Calculated properties

NbSn6Y6Zr3 (space group P312)
functional: DFT-r2SCAN
rigidity modulus: 54 GPa
Young modulus: 134 GPa

TiTa3Co8Ga3Si (space group Pm-3m)
functional: DFT-r2SCAN
rigidity modulus: 107 GPa
Young modulus: 275 GPa